Simulation summary

compound; space group; theory; result; experiment
Cu4CaBa2O8; Cmmm; DFT (r2SCAN); "average Ba Bader charge 1.56 e; average Ca Bader charge 1.59 e; average Cu Bader charge 1.15 e; average O Bader charge -1.16 e"; -
La4CTe2S; P2/m; r2SCAN+rVV10; "wavelength of the reflectance dip 600 nm; reflectance at the local minimum of the reflection spectrum 18 %"; -
Rh3ZnIn2; P4/mmm; DFT (r2SCAN); "elastic stiffness constant C11 259 GPa; elastic stiffness constant C12 138 GPa; elastic stiffness constant C13 140 GPa; elastic stiffness constant C33 267 GPa; elastic stiffness constant C44 93.1 GPa; elastic stiffness constant C66 96.5 GPa"; -
PtCo2Nb2; P4/mbm; DFT (r2SCAN); "max. atomic-sphere spin moment m_s 0.69 μB; average spin splitting in the highest 1 eV of occupied states 0.062 eV; mean spin splitting ⟨ΔE_s⟩ of the empty bands (lowest 1 eV) 0.064 eV; largest transport spin polarization 38 %"; -
IrNi3Y2P4; P-4m2; DFT (r2SCAN); "P 3p electron count per atom (filled states) 3.7; mean energy of the filled phosphorus 3p states measured from the Fermi level -5.27 eV"; -
C19H13N; P-1; r2SCAN+rVV10; "formation energy relative to the convex hull 168 meV per atom; cohesive energy per atom 5.48 eV/atom; D_calc 1.41 g cm⁻³"; -
La6SbP2Te3; C2/m; r2SCAN+rVV10; "average Bader volume of La 23.9 Å3; average Bader volume of Sb 41.9 Å3; average Bader volume of P 34.0 Å3; average Bader volume of Te 42.8 Å3"; -
Y8Se; P-62m; DFT (r2SCAN); number of interstitial electrons per formula unit 0.38; -
Al6MgO10; Cm; hybrid DFT (HSE06); bandgap calculated with spin–orbit coupling (SOC) 5.54 eV; -
RuC4O4; Ibam; r2SCAN+rVV10; "density of states effective mass for electrons 7.9 m₀; conduction-band effective DOS at 300 K 5.6e+20 per cm³; gap to the next-higher conduction band 0.00 eV; effective mass of holes 2.5 m₀; hole DOS effective mass 4.9 m₀; effective density of states in the valence band at 300 K 2.8e+20 per cm³"; -
fluorite plutonium dioxide; -; DFT (r2SCAN); "density of states effective mass for electrons 21 m₀; conduction-band effective DOS at 300 K 2.4e+21 per cm³; ΔE to next CB (same spin) 0.00 eV; effective mass of holes 6.2 m₀; hole DOS effective mass 15 m₀; effective density of states in the valence band at 300 K 1.4e+21 per cm³"; -
CuPtSc2; Fm-3m; DFT (r2SCAN); average volume per atom 17.3 Å^3/atom; -
Ta2Ni3Pt4; C2/m; DFT (r2SCAN); "CIE L* 79; CIELAB a* 0.00; b* value -1; CIELAB chroma C* 1"; -
RbCuAm2S4; Cmcm; DFT (r2SCAN); DOS(E_F) (with SOC) 0.81 per eV per atom; -
InHfPd2; P4/mmm; DFT (r2SCAN); bandgap calculated with spin–orbit coupling (SOC) 0.00 eV; InHfPd2 (Heusler, Fm-3m): band gap = 0 eV (a metal, no gap)
Ag2BaSiSe2S2; C2; r2SCAN+rVV10; "size of the S NMR quadrupolar coupling C_Q 15.9 MHz; position of the highest-frequency peak in the sulfur NQR spectrum 8.78 MHz"; -
rubidium hexafluorouranate(IV); Immm; r2SCAN+U; "effective density of states in the valence band at 300 K 1e+21 per cm³; E(VB) − E(VB−1) in the spin channel of the valence-band maximum 0.21 eV"; -
L12 Pt3Lu; Pm-3m; DFT (r2SCAN); K_0 202 GPa; -
La4Sb2AsSe; P2/m; r2SCAN+rVV10; elastic stiffness constant C46 20.1 GPa; -
Ga4Co4Sr3; I-43m; DFT (r2SCAN); "elastic stiffness constant C11 117 GPa; elastic stiffness constant C12 38.0 GPa; elastic stiffness constant C44 36.4 GPa"; -
Mn3Sr5O12F; P63/m; r2SCAN+U; "electron effective mass in the ab plane 11 m₀; electron effective mass along the c axis 5.9 m₀"; -
AuBiCaSe3; P21/m; r2SCAN+rVV10; "plasma energy ħω_p 1.55 eV; rms electron group velocity at E_F 6.03 ×10⁵ m/s; product of resistivity and mean free path 127 ×10⁻¹⁶ Ω m²; lowest free-carrier plasma energy 0.19 eV; ħω_p (max) 2.02 eV; product of bulk resistivity and mean free path (ρ_0λ) along the optimal axis 73.6 ×10⁻¹⁶ Ω m²"; -
TiMnIr2; P4/mmm; DFT (r2SCAN); "log-log slope of magnetic moment versus volume 0.71; bulk modulus B 233 GPa"; -
HfSrK2Te4; P2/m; r2SCAN+rVV10; band center ε_5p − E_VBM of occupied Te states -1.99 eV; -